Computed values

## Cu₄MnTe₄ [I4̄2m, #121]
r2SCAN results
magnetization M: 0.41 μ_B/atom

## Sn₂As₂Te₅ [Cm, #8]
r²SCAN+rVV10 results
magnetization M: 0.00 μ_B/atom

## chalcopyrite zinc silicon phosphide [I4̄2d, #122]
r2SCAN results
magnetization M: 0.00 μ_B/atom

## Ag₂HgSiTeS₃ [Cm, #8]
r2SCAN results
magnetization M: 0.00 μ_B/atom